At the DD-PBE0 on HSE06 geometries level, a nearest-neighbor $\mathrm{V_{O}}$–$\mathrm{V_{O}}$ pair in rutile germanium oxide (charge +1, spin 1/2, about C2h symmetry, nucleus: O with 3 Ge at 1.85 to 1.95 Å, 3.42 Å from the atom with the most spin, mean of 4 alike) shows an isotropic part of the ¹⁷O hyperfine tensor of -2.02 MHz, an anisotropic ¹⁷O hyperfine coupling constant b (A∥ = a + 2b) of -0.39 MHz, an e²qQ/h for ¹⁷O of 7.44 MHz and an atomic spin population (Voronoi partitioning) of 0.002 electrons.
According to r2SCAN+rVV10, a single N adatom on W(100) (remark: not checked against measurements; the program warned about an electronic state; the slab's magnetism may be an artefact) has an E$_{ad}$, free-atom reference (negative for exothermic adsorption) of -7.275 eV.
According to TASK on r2SCAN geometries, wurtzite CdSe (P63mc) with Ga on 2.78% of the Cd sites (4.9×10²⁰ cm⁻³) (periodic array of neutral dopants, at the undoped r2SCAN+rVV10 lattice, no spin-orbit coupling) (remark: the same calculation in HSE06 missed its lab check) has a Burstein–Moss shift of the undoped host at the same electron concentration in the rigid-band approximation of 1.101 eV, a m*$_e$,opt of the undoped host in the RBA at matched carrier density of 0.341 m_e and a ħω_p (unscreened, undoped host in the RBA, equal electron density) of 1.41 eV.
According to r2SCAN, an O atom (bonded to 1 In, 1 Ga and 1 Zn; 2.59 Å from the defect) at interstitial H (charge -1; as H on metal; nearest metals Ga at 1.6 Å, In at 2.0 Å, Zn at 3.0 Å, Ga at 3.1 Å and In at 3.5 Å) in amorphous mixed oxide of indium, gallium and zinc in the atomic proportions 2:3:1 (remark: such values missed their lab check; a learned potential made the glass; usually not the lowest form at this charge; includes a lasting rearrangement of the glass) has a C_Q(¹⁷O) of 4.45 MHz and an EFG asymmetry parameter η of 0.51.
At the ωB97X-D3(BJ) level, the gas-phase ligand exchange Ni(CH2CHCH2)Cp + Al(N(CH3)2)3 → Ni(N(CH3)2)Cp + Al(CH2CHCH2)(N(CH3)2)2 shows an entropy change of the reaction at 298 K and 1 bar of 55.8 J/(mol K) and a ZPE contribution to the enthalpy of reaction of -6.4 kJ mol⁻¹.
At the PBEsol ΔSCF on r2SCAN+rVV10 geometries level, a C atom (in C2H6Ga; bonded to 3 H and Ga; one of 2 alike) of reacted GaMe3 (split into C2H6Ga (on O) and CH3 (on Al)) on pristine surface of amorphous Al$_2$O$_3$ (coverage 0.90 per nm²) (remark: not checked against measurements; one small patch, and a learned potential made the glass; other products may be lower) shows a C 1s CLS (ref.: C bonded to 3 H and Ga in GaMe3 gas) of -0.41 eV.
At the HSE06 level, interstitial H near the interface of HfSiO4 on Si(001) (0.2 Å into the amorphous HfSiO4 from interface 2, the lower (001) face of Si against HfSiO4, bonded to 1 O at charge +1, bonded to 1 Si at charge -1) (remark: one site in one model) shows an integrated spin density in charge state -1 of 0.00 μ_B, a d(H–Si), shortest bond of the H atom, q = -1 of 1.480 Å and an atomic charge of H in the intrinsic atomic orbital basis, charge state -1 of -0.13 e.
At the PBEsol level, an individual Pt atom on the (110) surface of Ir shows an energy change on exchange with a surface atom of 0.459 eV.
According to r2SCAN+rVV10, an unsupported 8-cation-layer Hf$_{0.5}$Zr$_{0.5}$O$_2$ (100) slab cleaved from the tetragonal P42/nmc phase (indexed on a 3.6 × 3.6 × 5.2 Å cell, Hf and Zr in alternate planes, with 3 × (O replaced by 2 F) on each face per 37 Å² cell) (remark: not checked against measurements; it may have no barrier to the lower form; only metastable) has a percent change in the distance between cation planes 2 and 3 with respect to the bulk (counting from the side with the higher vacuum level) of -3.7 %, a percent change in the distance between cation planes 3 and 4 with respect to the bulk (counting from the side with the higher vacuum level) of 5.3 %, a percent change in the distance between cation planes 4 and 5 with respect to the bulk (counting from the side with the higher vacuum level) of -2.8 %, a percent change in the distance between cation planes 5 and 6 with respect to the bulk (counting from the side with the higher vacuum level) of 0.8 % and a percent change in the distance between cation planes 6 and 7 with respect to the bulk (counting from the side with the higher vacuum level) of 8.8 %.
According to rev-vdW-DF2, the reaction cyclo[C(CH2)CCHCHCH]* → cyclo[CCCHCHCH]* + CH2* on Si-terminated ZrSi2(021) (axes c < a < b) (remark: the barrier may be far too high, as the path may not begin at the reactant's lowest pose) has a d(C–C) at the saddle point for the bond being cleaved of 2.15 Å, an imaginary frequency of the transition state (magnitude, rigid slab) of 316 cm^-1, a total net Bader charge of the adsorbed species in the TS geometry of -2.57 e and a zero-point energy contribution to the forward activation barrier of -0.14 eV.
At the r2SCAN+rVV10 level, the band of the rock of CH3 bonded to N (mixed with the antisymmetric N-C stretch of CH3 bonded to N; the 3rd highest in wavenumber of 3 such; 2 modes per cell) at the reacting site after the step Zr-O-H* + Hf(NMe2)4 → Zr-O-Hf(NMe2)3* + HNMe2 (earlier: ZrCl4 binds at O-H and loses Cl as HCl, then H2O replaces the grafted group's Cl with OH, releasing HCl (three times)) on OH-terminated α-cristobalite SiO$_2$(101) with 4.9 single Si-OH groups per nm² (1.6 nm² cell) (remark: such values missed their lab check in r2SCAN+rVV10; the product may have lower forms) shows a harmonic vibrational frequency of the band's lowest mode of 1069 cm^-1 and a harmonic frequency ω of the band's highest-frequency mode of 1074 cm^-1.
According to PBEsol ΔSCF on r2SCAN+rVV10 geometries, a C atom (in C9H21O3Ti; bonded to H, O and 2 C; C-O 1.41 Å, C-C 1.52 Å) of the adsorbed product of the step O-H* + Ti(OiPr)4 → O-Ti(OiPr)3* + iPrOH on OH-covered β-Ga$_2$O$_3$(010) (terminal hydroxyl density 5.8 nm⁻², bridging hydroxyl density 5.8 nm⁻²) (coverage 0.73 per nm²) (remark: its lab check passed, but had no case like this; the product may have lower forms) has a C 1s BE (vs. E$_{vac}$ of the adsorbate-free surface, one-point calibration to experiment) of 291.96 eV.
According to LAK on r2SCAN geometries, an In atom (neighbours O at 2.09, 2.10, 2.12, 2.17 and 2.24 Å; nearest metal Zn at 3.07 Å; 3.22 Å from the defect) at an O vacancy with one H 2.8 Å away (charge 0; as H on metal; the missing O was bonded to 2 In, 1 Ga and 1 Zn; the metals nearest to the vacant site are In at 1.2 Å, Zn at 1.9 Å, Ga at 2.5 Å, In at 3.2 Å and Zn at 3.4 Å) in amorphous mixed oxide of indium, gallium and zinc in the atomic proportions 1:3:6 (remark: not checked against measurements; a learned potential made the glass; it may ionize in a larger cell; the isotropic part lacks core polarization; this form is never the stable one in HSE06) has an isotropic hyperfine parameter a for In-115 of 55.7 MHz, a ¹¹⁵In hyperfine coupling tensor principal component (smallest in magnitude) of 54.8 MHz, an intermediate-magnitude principal value of the ¹¹⁵In hyperfine tensor of 55.4 MHz and a ¹¹⁵In A-tensor principal value (largest by absolute value) of 56.9 MHz.
According to PBEsol, tetragonal niobium trialuminide (I4/mmm, No. 139) (D022 structure, in compression along [100], other stresses relaxed) has a true compressive stress at 0.8% compression of 1.72 GPa, a true compressive stress at 2% compression of 4.34 GPa, a true compressive stress at 4% compression of 8.75 GPa, a true compressive stress at 6% compression of 13.1 GPa, a true compressive stress at 8% compression of 17.2 GPa and a true compressive stress at 10% compression of 20.5 GPa.
At the DD-RSH-CAM level, the $\mathrm{Mg_{Al}}$ defect in monoclinic Al$_7$GaN$_8$ (Cm, No. 8) (an ordered alloy, on the 2a site with 4 N neighbours at a mean 1.90 Å) shows a nearest-neighbor Mg-N distance (charge state +1) of 1.96 Å and a Mg displacement from the ideal lattice site, charge state +1 of 0.11 Å.
According to r2SCAN+rVV10, wurtzite AlN with Zn on 4.17% of the cation sites and O on 4.17% of the anion sites (stress-free, one quasi-random Al46Zn2N46O2 cell, uniform polarization reversal through the layered hexagonal structure) has a switched charge density along c divided by two (P$_s$) of 133.1 μC/cm2, a mean anion displacement between the two polarization states, relative to the cations of 1.186 Å and a Z* of an anion averaged over its travel of -2.92 e.
According to RPBE on rescaled rev-vdW-DF2 geometries, subsurface interstitial H under the Si/Ti-terminated C54-TiSi2(131) surface (axes a < b < c, the most weakly bound atom of an adsorbed layer of 9.5 H atoms/nm² (7 per cell), with the others left on the surface, most stable site up to 2.15 Å deep) (remark: the same calculation in rev-vdW-DF2 missed its lab check on pure metals) has an energy relative to adsorbed H of 0.74 eV.
According to r2SCAN, the $\mathrm{Au_{Zr}}$ defect in monoclinic zirconium oxide (net spin 0 μB at charge -1 and 1 μB at charge -2) (remark: the host also self-traps holes; such barriers missed their lab check, and real ones can be far lower) has a ΔE$_b$ for hole capture, q = -2 (classical, from potential energy curves along the configuration coordinate) of 0.62 eV and a Marcus activation energy for hole capture by the defect in charge state -2 of 0.48 eV.
According to r2SCAN + harmonic transition-state theory, a host oxygen atom close to the Si$_4$O$_5$N$_2$/Si(001) interface (0.6 Å into the Si from interface 2, total charge +1, reaction: H in a bond of the channel → H on the interface's O) (remark: one path at one site in one model; an end point may not be fully relaxed; the reactants have a lower arrangement; only H's modes are counted; no tunnelling; not checked against measurements) has a ratio of forward rate constants for H and D, k$_f$(H)/k$_f$(D), at 125 °C of 2.4 and a ratio of forward rate constants for H and D, k$_f$(H)/k$_f$(D), at 400 °C of 1.8.
According to r2SCAN, interstitial hydrogen near the interfaces of Si$_3$N$_4$ with the two polar faces of GaN (2.5 Å into the GaN from interface 2, the N face, (000-1), of GaN against Si3N4, bonded to 1 N at charge +1, bonded to 2 Ga at charge -1) (remark: one site in one model; one charge is only metastable; the same calculation in HSE06 missed its lab check) has a (+1/-1) charge transition level above the VBM of GaN of 2.45 eV.
At the r2SCAN level, an O atom (bonded to 1 In and 3 Zn; 3.91 Å from the defect) at an O vacancy (charge +2; the missing O was bonded to 1 Ga and 3 Zn; nearest metals Ga at 1.8 Å, Zn at 2.0 Å, Zn at 2.3 Å, Zn at 2.5 Å and Ga at 2.9 Å) in amorphous In-Ga-Zn oxide (In:Ga:Zn = 1:1:4) (remark: such values missed their lab check; a learned potential made the glass) shows a C_Q(¹⁷O) of 2.35 MHz and an EFG asymmetry parameter η of 0.50.
At the HSE06 on r2SCAN+rVV10 geometries level, O-deficient orthorhombic Pca2_1 ZrO$_2$ with uncompensated vacancies on 1.56% of the O sites ((001) film at 0% biaxial strain, Zr32O63 cell, uniform polarization reversal with the polar and spacer layers swapping roles) (remark: not checked against measurements) shows an activation barrier for ferroelectric switching of 41.3 meV per formula unit.
According to harmonic transition-state theory on RPBE//rev-vdW-DF2, the dissociation of adsorbed WCl$_6$ into adsorbed WCl$_5$ and Cl on H-covered, Si-terminated tetragonal WSi$_2$(112) (7.2 H nm⁻²) (1.24 nm² cell) (remark: the layer rearranges into a higher form than its reference, and a lower one may exist; any barrier to entering the layer is left out; no saddle, and the path may rise further; may be too fast, as any rise to the separated fragments isn't counted) has a log10 of the reactive sticking coefficient at 300 °C, neglecting site blocking by the layer of 0.0.
At the PBEsol ΔSCF on r2SCAN+rVV10 geometries level, an O atom (in O2; bonded to O, and to Ge of the surface; one of 2 alike) of reacted O2 (inserted into a surface Ge-Ge bond) on germanium (100) surface in the 2×1 reconstruction with one hydrogen atom bonded to each dimer atom (coverage 0.78 per nm²) (remark: other products may be lower; less sure, as electrons probably drifted into a level that the hole pulls down) shows an O 1s BE (vs. E$_{vac}$ of the adsorbate-free surface, one-point calibration to experiment) of 535.95 eV.